DFT results

Compound & Space group & System & Functional & Remark & ΔE$_f$ [eV] \\
\hline
HgCd$_2$Mg$_2$Te$_5$ & C2 & neutral tellurium on the cadmium site, 30-atom supercell, referenced to the pure elements & hybrid DFT (HSE06) & doubtful: it includes the strain energy of another functional's geometry & 2.61 \\
WHfSi & Pnma & neutral silicon vacancy defect, 24-atom supercell, referenced to the pure elements & MACE-MPA-0 (machine-learned potential) & - & 3.52 \\
Mo$_3$NbTa$_4$ & Pmmm & neutral niobium on the tantalum site (next to 6 Mo, 2 Nb and 6 Ta), 32-atom supercell, referenced to the pure elements & r2SCAN+SOC & doubtful: it includes the strain energy of another functional's geometry & 0.09 \\
Sn$_2$Ni$_3$Pd$_3$ & Pmmm & neutral palladium vacancy defect (next to 6 Ni, 2 Pd and 4 Sn), 32-atom supercell, referenced to the pure elements & hybrid DFT (HSE06) & doubtful: it includes the strain energy of another functional's geometry & 1.71 \\
CrAu3 & I4/mmm & neutral N interstitial, 32-atom cell, Au-rich & MACE-MPA-0 (machine-learned potential) & - & 1.73 \\
Al$_6$CuPt$_3$ & P3m1 & neutral copper on the aluminum site (site 5 of 6), 40-atom supercell, referenced to the pure elements & r2SCAN-L & doubtful: it includes the strain energy of another functional's geometry & 1.25 \\
Pt2Cu3 & C2/m & neutral Cu vacancy (site 1 of 2), 30-atom cell, Pt-rich & DFT (PBEsol) & - & 1.27 \\
Ca$_3$SrBa$_4$ & P4/mmm & neutral strontium interstitial, 32-atom supercell, referenced to the pure elements & DFT (PBEsol) & - & 1.33 \\
CoScBN & P4/nmm & neutral interstitial oxygen, 32-atom supercell, referenced to the pure elements & DFT (r2SCAN) & doubtful: it includes the strain energy of another functional's geometry & 1.41 \\
Sn8Si7C & P1 & neutral Sn vacancy (site 2 of 8), 32-atom cell, from the pure elements & DFT (r2SCAN) & - & 1.64 \\
Ru$_5$Sc$_6$Ge & Immm & neutral scandium vacancy defect (next to 2 Ge, 6 Ru and 6 Sc), 24-atom supercell, referenced to the pure elements & DFT (r2SCAN) & - & 2.88 \\
BiIn$_2$NiPd & P3m1 & neutral indium on the palladium site, 30-atom supercell, referenced to the pure elements & SevenNet-0 (machine-learned potential) & - & 1.66 \\